Calculated properties

aqueous [Bi(OH)2(H2O)4]⁺, roughly octahedral, singlet by ωB97M-V/SMD//B3LYP-D4 with no outer waters => partial charge on Bi from IAO population analysis 1.75 e, average IAO charge per water ligand 0.10 e, mean IAO partial charge on the OH ligands -0.57 e, highest IAO charge on any H atom 0.431 e
[Bi(C₂H₃O₂)(H₂O)₆]²⁺ dissolved in water, dodecahedral, singlet, ligand bound by 2 carboxyl O; ligand, in any protonation state: acetate by ωB97M-V/SMD//B3LYP-D4 with no outer waters => partial charge on Bi from IAO population analysis 1.81 e, intrinsic atomic orbital charge on the acetate ligand -0.60 e, average IAO charge per water ligand 0.13 e, highest IAO charge on any H atom 0.435 e